PBEsol gives cubic perovskite strontium stannate (pressurized to 7.5 GPa) (remark: doubtful) a direction-averaged hole mass m_h (harmonic mean) of 0.965 mₑ.
PBE predicts that LaRu3Si2 (P6/mmm) has a mean density of states in a window of roughly ±0.2 eV centred on E_F of 1.007 states/eV per atom.
PET-OMat-S (machine-learned potential) gives ordered Ga0.5In0.5N (P-4m2) a heat of formation of -0.19 eV/atom.
HSE06@PBE predicts that Al3As2Sb (C2221) has a calculated energy gap of 1.93 eV.
PBEsol gives GeSi13 (R3m) a V/N of 20.2 Å³ per atom.
PBE gives alpha-quartz SiO2 (P3221) (+3% uniaxial strain along [1-100]) a length of lattice vector a of 5.135 Å, a cell length c of 5.486 Å, a density of 2.428 g/cm^3, an average nearest-neighbor distance of 1.627 Å, a min. Si–1NN distance of 1.626 Å and a maximum distance from Si to its first-shell neighbors of 1.630 Å. As measured, unstrained SiO2 (α-quartz (low quartz), P3121) has a density of 2.65 g/cm³. As measured, unstrained SiO2 (α-quartz, P3121) has a = 4.91, c = 5.371 Å (polycrystal, natural mineral in ore, XRD Rietveld refinement).
PBE gives Au4Co2Pd3Sb3 (P3m1) a net spin moment of 0.29 μB per atom.
r2SCAN gives O6PbSrTiZr (P4mm) (at the lattice parameters of BaPbZrTiO6) a calculated smallest direct gap of 2.643 eV.
PBEsol gives ZnTe (F-43m) a calculated energy gap of 1.24 eV. Experiment gives it a band gap of 2.2 eV (approximate).
PBE gives O8Ti3V (Cmmm) a highest spin magnetic moment among all atomic sites of 0.837 μ_B.
PBE predicts that NiAs-type palladium antimonide ((10-10)-plane biaxial strain: +4.5%) (remark: without LO-TO splitting) has a highest optical phonon frequency at Γ of 150 1/cm.
PET-OMAD-S (machine-learned potential) gives NaCuTe (P4/nmm) a heat of formation of -0.45 eV/atom.
HSE06@PBE predicts that Cd2SeTe (Cm) (+2% biaxial strain in the (001) plane) has a calculated energy gap of 1.13 eV.
PBE predicts that ordered Ge0.5Sn0.5O2 (P63) has a V/N of 21.2 Å³ per atom.
SCAN gives WS3 (P-421m) (remark: doubtful: it includes the strain energy of another functional's geometry) a heat of formation of -0.23 eV/atom.
rVV10 gives Ge2V2Te5 (P-3m1) (+3% shear strain between [1-100] and [11-20]) an average nearest-neighbor distance of 2.852 Å, a min. V–1NN distance of 2.737 Å and a maximum distance from V to its first-shell neighbors of 2.968 Å.